First-principles data

## sapphire (Al2O3), O vacancy paired with H at an interstitial site, defect charge 0, electron spin 1/2, point symmetry ~C1
r2SCAN on HSE06 geometries results
remark: this charge is never the stable one
total net spin on aluminum atoms: 0.50 electrons
total net spin on hydrogen atoms: 0.23 electrons
total net spin on oxygen atoms: 0.27 electrons

## wurtzite AlN, O at an interstitial site, net charge -1, electron spin 1/2, roughly Cs local symmetry
DFT-HSE06 results
remark: this charge is never the stable one
total net spin on aluminum atoms: 0.03 electrons
total net spin on nitrogen atoms: 0.73 electrons
total net spin on oxygen atoms: 0.24 electrons